First-principles data

Formula; System; Theory; Remark; Adsorption energy (negative if bound) [eV]
AlHMe2 adsorbed on α-cristobalite SiO2(101) with 2.4 OSiMe3 and 2.4 OH per nm²; intact molecule, surface coverage 0.61 nm^-2; ωB97M-V//r2SCAN+rVV10; "not checked against measurements; distant slab atoms move, so it may depend on the cell's size; one of several forms of this termination; counts from the monomer, though the vapour can be largely dimers"; -1.18